Rh1 Sn4 [Ccce], (110) face, 11.1 Å film by HSE06 -> work function 4.25 eV
BaZn [Pm-3m], (110) surface, 22.6 Å film by PBEsol -> work function 2.56 eV
WFe2Ni [I-4m2], (100) surface, 3.6 Å film by optB86b-vdW -> work function 4.75 eV
Mo3 Ta3 W2 [Immm], (100) face, 8.0 Å film by BEEF-vdW -> work function 4.28 eV
As1 Pd1 S1 [P213], (001) face, 8.9 Å film by WC -> work function 5.16 eV
Z phase (NbCrN), (101) face, 11.1 Å film by r²SCAN+rVV10 -> work function 4.33 eV
Al5 Rh1 Ru4, film, in (110) orientation,, about 9 Å thick ({310} on the underlying cubic axes), with In for the outermost Al by r2SCAN -> work function 4.05 eV
V5Pt4Ni [P4/mmm], (101) surface, 7.9 Å film by PBEsol -> work function 4.62 eV